Calculated properties

[PBEsol with a finer k-mesh on r2SCAN+rVV10 geometries] w-Al₀.₆₇Sc₀.₃₃N(0001) capacitor (Pt(111) electrodes, shorted, V = 0), 8 cation planes thick, ordered alloy with zigzag chains of the rarer cation, fcc Pt strained to fit the film, abrupt single-domain model, with Al in place of all the outermost cations at its top interface (remark: not checked against measurements): energy asymmetry between the polar states, E(Pup) − E(P_down) = 0.14 J/m^2
[PBEsol with a finer k-mesh on r2SCAN+rVV10 geometries] a shorted capacitor of polar (Pca21) Hf0.5Zr0.5O2 (001) between Mo(110) electrodes, 8 cation planes thick, ordered alloy, bcc Mo strained to fit the film, abrupt single-domain model, polarization counted from cubic fluorite, with 1/6 O removed for each outermost cation at its top interface (remark: not checked against measurements): energy asymmetry between the polar states, E(Pup) − E(P_down) = -0.04 J/m^2